Crystal  Symmetry  Functional  net spin moment [μB/atom]
monoclinic barium bismuth fluoride (BaBiF₅)  C2/c, no. 15  r2SCAN+rVV10  0.0
trigonal BaSiTeO₆  P312, no. 149  DFT-r2SCAN  0.0